| compound | theory | work of separation per unit area [J m⁻²] | minimum interfacial distance [Å] | interfacial dipole energy [eV] |
|---|---|---|---|---|
| β-Zr<sub>2</sub>N<sub>2</sub>S(0001)/rhombohedral Sb<sub>2</sub>Te<sub>3</sub>(0001) junction | r2SCAN+rVV10 | 0.360 | 3.10 | 0.214 |
| monoclinic ZrSe<sub>3</sub>(101)/cubic CdS(100) junction | r2SCAN+rVV10 | 0.304 | 2.78 | -0.282 |